Mg2IrAl (P63/mmc), (0001) surface by r²SCAN -> surface energy 0.9 J/m2
orthorhombic antiperovskite Ba₃SiO (120) by r²SCAN (remark: perhaps lowered by a distortion) -> surface energy 0.6 J/m2
Cs₂SiP₂ (100) (Ibam) by r²SCAN -> surface energy 0.2 J/m2
MoNbTa (010) (Fmm2) by r²SCAN -> surface energy 2.6 J/m2